{"compound": "GdWN3", "space_group": "P21/m", "system": "155Gd Mössbauer spectrum", "method": "r2SCAN meta-GGA", "Gd isomer shift relative to the SmPd₃ source [mm/s]": 0.52, "quadrupole coupling eQV_zz at the Gd site [mm/s]": -6.46, "electric field gradient Vzz at Gd [×10²¹ V/m²]": -14.7, "EFG asymmetry parameter η at the Gd site": 0.67}
{"compound": "NH4GdP4O12", "space_group": "C2/c", "system": "155Gd Mössbauer spectrum", "method": "r2SCAN meta-GGA", "Gd isomer shift relative to the SmPd₃ source [mm/s]": 0.61, "quadrupole coupling eQV_zz at the Gd site [mm/s]": -2.08, "electric field gradient Vzz at Gd [×10²¹ V/m²]": -4.73, "EFG asymmetry parameter η at the Gd site": 0.96}
{"compound": "K₃Gd(BH₄)₆", "space_group": "P2₁/c, no. 14", "system": "155Gd Mössbauer spectrum", "method": "r2SCAN meta-GGA", "Gd isomer shift relative to the SmPd₃ source [mm/s]": 0.57, "quadrupole coupling eQV_zz at the Gd site [mm/s]": 0.90, "electric field gradient Vzz at Gd [×10²¹ V/m²]": 2.04, "EFG asymmetry parameter η at the Gd site": 0.65}
{"compound": "CsGdCdTe₃", "space_group": "Cmcm, no. 63", "system": "155Gd Mössbauer spectrum", "method": "r²SCAN+rVV10", "Gd isomer shift relative to the SmPd₃ source [mm/s]": 0.55, "quadrupole coupling eQV_zz at the Gd site [mm/s]": 3.00, "electric field gradient Vzz at Gd [×10²¹ V/m²]": 6.81, "EFG asymmetry parameter η at the Gd site": 0.05}
{"compound": "GdSiO", "space_group": "R-3m", "system": "155Gd Mössbauer spectrum", "method": "r2SCAN meta-GGA", "Gd isomer shift relative to the SmPd₃ source [mm/s]": 0.51, "quadrupole coupling eQV_zz at the Gd site [mm/s]": 2.19, "electric field gradient Vzz at Gd [×10²¹ V/m²]": 4.98, "EFG asymmetry parameter η at the Gd site": 0.01}
{"compound": "GdB₁₂ (gadolinium dodecaboride)", "space_group": "Fm3̄m, no. 225", "system": "155Gd Mössbauer spectrum", "method": "r2SCAN meta-GGA", "Gd isomer shift relative to the SmPd₃ source [mm/s]": 0.59}
{"compound": "GdFe(CN)6·4H2O", "space_group": "Cmcm", "system": "155Gd Mössbauer spectrum", "method": "r²SCAN+rVV10", "Gd isomer shift relative to the SmPd₃ source [mm/s]": 0.55, "quadrupole coupling eQV_zz at the Gd site [mm/s]": 3.42, "electric field gradient Vzz at Gd [×10²¹ V/m²]": 7.76, "EFG asymmetry parameter η at the Gd site": 0.84}
{"compound": "GdFe₄P₁₂", "space_group": "Im3̄, no. 204", "system": "155Gd Mössbauer spectrum", "method": "r2SCAN meta-GGA", "Gd isomer shift relative to the SmPd₃ source [mm/s]": 0.67, "quadrupole coupling eQV_zz at the Gd site [mm/s]": 0.00}
{"compound": "LiCaGdSe₃", "space_group": "C2/m, no. 12", "system": "155Gd Mössbauer spectrum", "method": "r2SCAN meta-GGA", "Gd isomer shift relative to the SmPd₃ source [mm/s]": 0.51, "quadrupole coupling eQV_zz at the Gd site [mm/s]": 0.26, "electric field gradient Vzz at Gd [×10²¹ V/m²]": 0.59, "EFG asymmetry parameter η at the Gd site": 0.41}
{"compound": "GdAuSn", "space_group": "P6₃mc, no. 186", "system": "155Gd Mössbauer spectrum", "method": "r2SCAN meta-GGA", "Gd isomer shift relative to the SmPd₃ source [mm/s]": 0.52, "quadrupole coupling eQV_zz at the Gd site [mm/s]": 0.08, "electric field gradient Vzz at Gd [×10²¹ V/m²]": 0.171, "EFG asymmetry parameter η at the Gd site": 0.18}
{"compound": "Gd₂Pd₂O₇", "space_group": "Fd3̄m, no. 227", "system": "155Gd Mössbauer spectrum", "method": "r2SCAN meta-GGA", "Gd isomer shift relative to the SmPd₃ source [mm/s]": 0.50, "quadrupole coupling eQV_zz at the Gd site [mm/s]": -8.88, "electric field gradient Vzz at Gd [×10²¹ V/m²]": -20.2, "EFG asymmetry parameter η at the Gd site": 0.00}
{"compound": "Li₆Gd(BO₃)₃ (lithium gadolinium borate)", "space_group": "P2₁/c, no. 14", "system": "155Gd Mössbauer spectrum", "method": "r2SCAN meta-GGA", "Gd isomer shift relative to the SmPd₃ source [mm/s]": 0.56, "quadrupole coupling eQV_zz at the Gd site [mm/s]": 4.02, "electric field gradient Vzz at Gd [×10²¹ V/m²]": 9.14, "EFG asymmetry parameter η at the Gd site": 0.31}
{"compound": "Gd2Co3Zn14", "space_group": "R-3m", "system": "155Gd Mössbauer spectrum", "method": "r2SCAN meta-GGA", "Gd isomer shift relative to the SmPd₃ source [mm/s]": 0.51, "quadrupole coupling eQV_zz at the Gd site [mm/s]": -0.50, "electric field gradient Vzz at Gd [×10²¹ V/m²]": -1.13, "EFG asymmetry parameter η at the Gd site": 0.48}
{"compound": "Gd2Fe17N3", "space_group": "R-3m", "system": "155Gd Mössbauer spectrum", "method": "r2SCAN meta-GGA", "Gd isomer shift relative to the SmPd₃ source [mm/s]": 0.49, "quadrupole coupling eQV_zz at the Gd site [mm/s]": 5.59, "electric field gradient Vzz at Gd [×10²¹ V/m²]": 12.7, "EFG asymmetry parameter η at the Gd site": 0.00}
{"compound": "EuGdAl₃O₇", "space_group": "P2₁, no. 4", "system": "155Gd Mössbauer spectrum", "method": "r2SCAN meta-GGA", "Gd isomer shift relative to the SmPd₃ source [mm/s]": 0.63, "quadrupole coupling eQV_zz at the Gd site [mm/s]": -8.99, "electric field gradient Vzz at Gd [×10²¹ V/m²]": -20.4, "EFG asymmetry parameter η at the Gd site": 0.22}
{"compound": "GdMgZn₂", "space_group": "Fm3̄m, no. 225", "system": "155Gd Mössbauer spectrum", "method": "r2SCAN meta-GGA", "Gd isomer shift relative to the SmPd₃ source [mm/s]": 0.44, "quadrupole coupling eQV_zz at the Gd site [mm/s]": -0.29, "electric field gradient Vzz at Gd [×10²¹ V/m²]": -0.65, "EFG asymmetry parameter η at the Gd site": 0.00}
{"compound": "Gd₃Ni₆Ga₂", "space_group": "Im3̄m, no. 229", "system": "155Gd Mössbauer spectrum", "method": "r2SCAN meta-GGA", "Gd isomer shift relative to the SmPd₃ source [mm/s]": 0.14, "quadrupole coupling eQV_zz at the Gd site [mm/s]": 6.46, "electric field gradient Vzz at Gd [×10²¹ V/m²]": 14.7, "EFG asymmetry parameter η at the Gd site": 0.00}
{"compound": "RbGdFeO₃", "space_group": "P2₁/m, no. 11", "system": "155Gd Mössbauer spectrum", "method": "r2SCAN meta-GGA", "Gd isomer shift relative to the SmPd₃ source [mm/s]": 0.54, "quadrupole coupling eQV_zz at the Gd site [mm/s]": 8.86, "electric field gradient Vzz at Gd [×10²¹ V/m²]": 20.1, "EFG asymmetry parameter η at the Gd site": 0.98}
{"compound": "GdZnTl", "space_group": "P6₃/mmc, no. 194", "system": "155Gd Mössbauer spectrum", "method": "r2SCAN meta-GGA", "Gd isomer shift relative to the SmPd₃ source [mm/s]": 0.54, "quadrupole coupling eQV_zz at the Gd site [mm/s]": -2.60, "electric field gradient Vzz at Gd [×10²¹ V/m²]": -5.91, "EFG asymmetry parameter η at the Gd site": 0.00}
{"compound": "GdCuO₃", "space_group": "Pnma, no. 62", "system": "155Gd Mössbauer spectrum", "method": "r2SCAN meta-GGA", "Gd isomer shift relative to the SmPd₃ source [mm/s]": 0.53, "quadrupole coupling eQV_zz at the Gd site [mm/s]": 4.00, "electric field gradient Vzz at Gd [×10²¹ V/m²]": 9.08, "EFG asymmetry parameter η at the Gd site": 0.53}
{"compound": "K₂LiGdCl₆", "space_group": "Fm3̄m, no. 225", "system": "155Gd Mössbauer spectrum", "method": "r²SCAN+rVV10", "Gd isomer shift relative to the SmPd₃ source [mm/s]": 0.49, "quadrupole coupling eQV_zz at the Gd site [mm/s]": 0.00}
{"compound": "Gd(NO₃)(OH)₂", "space_group": "P2₁, no. 4", "system": "155Gd Mössbauer spectrum", "method": "r²SCAN+rVV10", "Gd isomer shift relative to the SmPd₃ source [mm/s]": 0.57, "quadrupole coupling eQV_zz at the Gd site [mm/s]": 3.85, "electric field gradient Vzz at Gd [×10²¹ V/m²]": 8.76, "EFG asymmetry parameter η at the Gd site": 0.98}
{"compound": "Tl3GdBr6", "space_group": "P21/c", "system": "155Gd Mössbauer spectrum", "method": "r²SCAN+rVV10", "Gd isomer shift relative to the SmPd₃ source [mm/s]": 0.52, "quadrupole coupling eQV_zz at the Gd site [mm/s]": 0.69, "electric field gradient Vzz at Gd [×10²¹ V/m²]": 1.58, "EFG asymmetry parameter η at the Gd site": 0.74}
{"compound": "Sr₂GdMoO₆", "space_group": "P2₁/c, no. 14", "system": "155Gd Mössbauer spectrum", "method": "r2SCAN meta-GGA", "Gd isomer shift relative to the SmPd₃ source [mm/s]": 0.45, "quadrupole coupling eQV_zz at the Gd site [mm/s]": 3.36, "electric field gradient Vzz at Gd [×10²¹ V/m²]": 7.64, "EFG asymmetry parameter η at the Gd site": 0.52}